According to DFT-r2SCAN, Ir (space group Fm-3m, cubic) (in hydrostatic tension) has an interatomic distance of the Ir-Ir neighbours stretched most by the load at an average linear strain of 0% of 2.718 Å, an interatomic distance of the Ir-Ir neighbours stretched most by the load at an average linear strain of 0.8% of 2.739 Å, an interatomic distance of the Ir-Ir neighbours stretched most by the load at an average linear strain of 2% of 2.772 Å, an interatomic distance of the Ir-Ir neighbours stretched most by the load at an average linear strain of 4% of 2.826 Å and an interatomic distance of the Ir-Ir neighbours stretched most by the load at an average linear strain of 6% of 2.881 Å.